Computed values

Within r2SCANh, SrIn₂SnO₆ (space group No. 148) is found to have a calculated E_gap of 3.8 eV.

Within PBEsol, HfCoGe (space group No. 62) (+1.2% biaxial strain in the (001) plane) is found to have a calculated E_gap of 0.0 eV.

Within HSE06, CsRbNaAs (space group No. 186) (at 4 GPa) is found to have a calculated E_gap of 1.2 eV.

Within r2SCAN, AgCuPS₄ (space group No. 82) (-0.75% biaxial strain in the (001) plane) is found to have a calculated E_gap of 0.0 eV.

An ultrathin sheet of Mo₂S₂SeTe (+0.8% biaxial strain in its plane) was studied in HSE12s, where its calculated E_gap equals 1.7 eV.

Within HSE06, MgZn₅S₄Te₂ (space group No. 146) is found to have a calculated E_gap of 2.4 eV.

CdHgZn₄Te₆ (space group No. 156) was studied in B1WC, where its calculated E_gap equals 1.2 eV.

C₄H₄GaI₃N₂ (space group No. 2) was studied in r2SCAN+D3(BJ), where its calculated E_gap equals 2.5 eV.